{"formula": "two-H O-vacancy complex in a-InGaZnO4 cooled at 270×10¹² K s⁻¹", "case": "site mean, E_F set to the CBM, μ values = ½E(O2) and ½E(H2)", "xc": "HISS", "remark": "a learned potential made the glass; not checked against measurements", "E_f (q = +2) [eV]": 3.54, "E_f (q = 0) [eV]": 3.84}
{"formula": "SiO2 (amorphous, dried, strained and exposed Si, free OH: 1.4/nm²)", "case": "C atom (in C2H6N; bonded to 3 H and N; one of 2 alike) of reacted SiH(NMe2)3 (split into C4H13N2Si (on O) and C2H6N (on Si)), areal coverage of 0.69 per square nanometer", "xc": "HSE06 ΔSCF on r²SCAN+rVV10 geometries", "remark": "not checked against measurements; one small patch, and a learned potential made the glass; the surface is metastable, as it has a lower form; other products may be lower", "C 1s core-electron binding energy shift (ΔCEBE) from C attached to 3 H and one N in gaseous (Me2N)3SiH [eV]": 0.46}
{"formula": "Ru thermal ALD on Ru(10-15) with Ru(cymene)(chd) as precursor and H2 as co-reactant", "case": "doses: 10 Pa for 2 s then 100 Pa for 10 s, with 5 s purges, chd: 1,3-cyclohexadiene, cymene: p-cymene", "xc": "a mean-field microkinetic model on RPBE//rev-vdW-DF2 (worse than guessing on published processes)", "remark": "this model missed its lab check; every site acts as a step edge in the model; the precursor already loosens a ligand as it lands; the model has no sink for the precursor's carbon, so any that stays limits growth; no growth of Ru; that may be false, as this functional puts deposition too far uphill", "net areal density of Ru atoms added per cycle at 100 °C [atoms/nm²]": 0.11}
{"formula": "Si-I", "case": "Ti(Si) center, spin-1/2 center with net charge -1 and nearly D_2d geometry", "xc": "DD-PBE0 on HSE06 geometries", "remark": "sensitive to the k-mesh", "sum of Si atomic spin populations [electrons]": 0.36, "sum of Ti atomic spin populations [electrons]": 0.64}
{"formula": "monoclinic HfO2", "case": "Ti(Hf) center, charge state 0", "xc": "r2SCAN", "remark": "such values missed their lab check, which had only other elements", "initial-state Hf 4f core-level binding energy shift relative to the pristine crystal for an atom 3.2 Å from the defect center [eV]": 0.03, "initial-state contribution to the Hf 4f XPS binding-energy shift from the pristine crystal, averaged over 3 atoms 3.4 Å from the defect centre [eV]": -0.02, "initial-state contribution to the Hf 4f XPS binding-energy shift from the pristine crystal, averaged over 2 atoms 3.5 Å from the defect centre [eV]": -0.07, "initial-state Hf 4f core-level binding energy shift relative to the pristine crystal for an atom 3.6 Å from the defect center [eV]": -0.07, "initial-state Hf 4f core-level binding energy shift relative to the pristine crystal for an atom 3.8 Å from the defect center [eV]": 0.11, "initial-state Hf 4f core-level binding energy shift relative to the pristine crystal for an atom 3.9 Å from the defect center [eV]": 0.09}
{"formula": "clean Al(111)", "case": "etch step Cl2(g) → 2 Cl (each on 1 Al) (Cl2 breaking its Cl-Cl bond), cell area 1.10 nm²", "xc": "rev-vdW-DF2//r²SCAN+rVV10", "remark": "not checked against measurements", "reaction energy relative to the separated reactants [eV]": -4.40}